| Compound | System | Method | Remark | Sn character of the CBM [%] | CBM spin splitting (minority − majority) [eV] |
|---|---|---|---|---|---|
| InAlP2:Sn (P-4m2, [Sn] = 3.4×10²⁰ cm⁻³, 3.12% of Al sites) | long-range-ordered alloy, regularly spaced neutral dopants, constrained to the pristine r2SCAN cell, no SO coupling | TASK on r2SCAN geometries | not checked against measurements | 1.3 | 0.010 |